Computed values

Cu substituting for C (Cu_C) in zinc-blende silicon carbide (1E20 defects/cm3 of charge +3, Cu shifted off its lattice site (interstitial-like, adjacent vacancy), phonon scattering by carriers not included) was studied in r2SCAN + T-matrix and Boltzmann transport (remark: this method missed its lab check on dopants that give free carriers; the defect's scattering is probably a little low; may not be converged in the phonon mesh), where its lattice contribution to the thermal conductivity at 200 K equals 244 W/(m·K), its lattice contribution to the thermal conductivity at 400 K equals 144 W/(m·K) and its lattice contribution to the thermal conductivity at 600 K equals 106 W/(m·K).